DFT results

La2AsBi in P4/mmm, in the Y2AsBi lattice by MS1 -> DOS near E_F (about ±0.2 eV) 0.114 states/eV per atom
NbV2As in Cmcm, in the NbV2P lattice by r2SCAN -> DOS near E_F (about ±0.2 eV) 0.578 states/eV per atom